orthorhombic HfRh$_6$Zn$_5$ (Cmmm) by r²SCAN → shear modulus 81 GPa, Young's modulus 214 GPa
tetragonal W$_4$CrFePtCu (P4/nmm) by r²SCAN → formation energy -0.02 eV per atom
orthorhombic Sr$_2$NiGa$_5$Si (Cmcm) by r²SCAN → formation energy -0.47 eV per atom
cubic Ti$_2$CrMn (Fm-3m) by r²SCAN → density 5.95 g/cm³, energy above competing phases 42 meV/atom, cohesive energy 4.04 eV/atom, states at Fermi level 0.72 per eV per atom
monoclinic La$_2$FeVO$_6$ (C2/m), start: HSE06 by spin-polarised G₀W₀@HSE06 → margin from the conduction edge up to the lowest empty d level by G0W0 from HSE06 0.00 eV
trigonal MoC$_2$ (P321) by r²SCAN → formation energy 0.12 eV per atom
orthorhombic Pr$_2$Co$_2$Al (Immm) by PBEsol+DMFT at 600 K with a fixed double counting (remark: 4f levels left out; 4f moments left out) → magnetic ions' share of the states at the poorer edge of the gap by DMFT, taken as 0 if there is no gap or a wide band sets it 0.00 %, mean lasting moment of the Co atoms by DMFT 0.40 μB
tetragonal BaCu$_2$O$_3$ (I4$_1$/amd) by r2SCAN+U → lead of the best altermagnetic order over the best other -4.8 meV per magnetic atom
orthorhombic NaFeBr$_4$ (P2$_1$2$_1$2$_1$) by r2SCAN+U+rVV10 → volume 30.0 Å³ per atom
cubic SiI$_4$ (Pa-3) by diffusion Monte Carlo on cohesion (with LDA's fixed nodes) → cohesive energy by diffusion Monte Carlo 2.43 eV per atom [expt.: cohesive energy = 2.18 eV per atom (heats of formation)]
rhombohedral Pd$_3$S$_2$ (R32), (10-11) slab by r²SCAN → surface energy 0.61 J/m²
orthorhombic Ti$_2$RuO$_5$ (Pmn2$_1$) by r2SCAN+U → energy above competing phases 63 meV/atom